β-Ga₂O₃ (C2/m), Fe_Ga-Ge_Ga associate, net charge +1, electron spin 5/2, host Ga sites with 4 bonds to O averaging 1.84 Å and 6 averaging 2.00 Å, symmetry close to C1
functional: PBEsol on HSE06 geometries
net spin on all the Fe atoms: 4.05 electrons
net spin on all the Ga atoms: 0.06 electrons
net spin on all the Ge atoms: 0.00 electrons
net spin on all the O atoms: 0.88 electrons